hydroxyl-terminated α-Al2O3(0001) at a bridging OH coverage of 15.3 nm⁻², Cl atom (in Cl2Zr; bonded to Zr) of the adsorbed product of the step O-H* + O-ZrCl3* → (O)2ZrCl2* + HCl (earlier: ZrCl4 binds at O-H and loses Cl as HCl), coverage 0.73 per nm² | r2SCAN+rVV10 (remark: the product may have lower forms) | d(Cl–Zr): 2.43 angstrom | z − z(top heavy atom of the adsorbate-free surface): 3.0 angstrom
CH3-terminated amorphous SiO2 (4.1 Si-CH3 nm⁻²), Cl atom (in Cl3Zr; bonded to Zr; one of 3 alike) of reacted ZrCl4 (split into Cl3Zr (on O) and Cl (on Si)), coverage 0.69 per nm² | r2SCAN+rVV10 (remark: one small patch, and a learned potential made the glass; other products may be lower) | d(Cl–Zr): 2.35 angstrom | z − z(top heavy atom of the adsorbate-free surface): 2.1 angstrom
hydroxylated (-111) face of monoclinic-phase HfO2 bearing 2.3 terminal and 2.3 bridging OH groups per square nanometer, Cl atom (in Cl3Zr; bonded to Zr) of reacted ZrCl4 (split into Cl3Zr (on Hf and O) and Cl (on Hf)), coverage 0.76 per nm² | r2SCAN+rVV10 (remark: other products may be lower) | d(Cl–Zr): 2.36 angstrom | z − z(top heavy atom of the adsorbate-free surface): 2.4 angstrom